Calculated properties

| crystal | symmetry | system | theory | electron work function [eV] | experiment |
|---|---|---|---|---|---|
| HfGeSe(100) slab | P4/nmm, no. 129 | 14.7 Å slab | WC | 4.40 | - |
| BiZrY(100) slab | I4/mmm, no. 139 | 8.5 Å slab | HSE03+SOC | 3.65 | - |
| Ga₃IrY₂(10-10) slab | P6₃/mmc, no. 194 | 14.1 Å slab | HSE06 | 3.15 | - |
| Mg3Au2In | P4/mmm | (101) surface, 9.5 Å film | r2SCAN+D4 | 3.88 | - |
| rutile molybdenum dioxide(110) slab | P4₂/mnm, no. 136 | 13.9 Å slab | HISS | 5.88 | MoO2 (P21/c): work function = 5.9 eV (photoemission spectroscopy) |
| TiSiSb(100) slab | P4/nmm, no. 129 | 9.0 Å slab | PBEsol | 4.32 | - |
| CuNiCo(110) slab | P4mm, no. 99 | 3.5 Å slab | r2SCAN | 4.72 | - |
| Au₃Nb₂(110) slab | I4/mmm, no. 139 | 6.1 Å slab | HSEsol | 4.51 | - |
| GaInHf₄N₂(11-20) slab | P-6m2, no. 187 | 6.4 Å slab | r2SCAN | 3.38 | - |
| BaInTeO6 | P312 | (11-20) surface, 5.5 Å film | HISS | 8.16 | - |
| AlCa₂Si(010) slab | Amm2, no. 38 | 6.6 Å slab | HISS | 3.45 | - |
| SnNiNb(110) slab | F-43m, no. 216 | 12.6 Å slab | r2SCAN | 4.59 | - |
| TaWN | P31m | (10-10) surface, 13.5 Å film | HSE06 | 4.27 | - |
| ordered Zr₀.₅Ti₀.₅Mn₂(10-10) slab | P-3m1, no. 164 | 4.1 Å slab | LDA+SOC | 3.83 | - |
| UAsTe(100) slab | P4/nmm, no. 129 | 8.1 Å slab | LDA | 4.41 | - |
| V₂PtTe₆ | - | Te-site As (As(Te)) (next to 1 Pt and 2 V) in a sheet, 1 in every 18 substituted | HSE06 | 5.12 | - |
| Ti₂NbC₃(10-10) slab | P-3m1, no. 164 | 13.3 Å slab | HSEsol | 4.12 | - |
| Sn₂Mg₂Ba(100) slab | P4/nmm, no. 129 | 4.9 Å slab | BEEF-vdW | 3.38 | - |
| NiPdLaGe₂(100) slab | P4/nmm, no. 129 | 4.2 Å slab | optB88-vdW | 3.83 | - |
| Sn₃Rh₂IrSc₃(10-10) slab | P-62m, no. 189 | 12.8 Å slab | LDA | 3.88 | - |
| GaCoZr(10-10) slab | P-62m, no. 189 | 19.8 Å slab | r2SCAN | 4.04 | - |
| NiPt₂W | - | (100)-cut slab, thickness ≈ 10 Å, indexed as {110} in the underlying tetragonal cell | HSE06 | 5.38 | - |
| Ni₅Pt₂Fe₂(100) slab | C2/m, no. 12 | 12.0 Å slab | r2SCAN+rVV10 | 4.85 | - |
| Sc₅SbSe₅(100) slab | C2/m, no. 12 | 5.8 Å slab | LDA | 4.04 | - |
| Ti₃WC₄(100) slab | I4/mmm, no. 139 | 4.3 Å slab | PBEsol | 3.66 | - |
| Cu₂Ag₅(100) slab | C2/m, no. 12 | 4.7 Å slab | LDA | 4.61 | - |
| Al₅Ni₂(001) slab | C2/c, no. 15 | 13.2 Å slab | PBEsol | 4.47 | - |
| alpha′-InAg₃(311) slab | Pm-3m, no. 221 | 6.2 Å slab | r2SCAN | 4.14 | - |
| SrMgAg5 | I-4m2 | (100) surface, 3.6 Å film | HSE06 | 4.08 | - |
| Ti₂ScN₂(100) slab | Immm, no. 71 | 9.3 Å slab | vdW-DF2 | 3.58 | - |
| Zn₃Cu₂Ta(110) slab | P4/mmm, no. 123 | 4.0 Å slab | LDA | 4.23 | - |
| Heusler InAg₂Y(110) slab | - | 4.9 Å slab | LDA | 4.11 | - |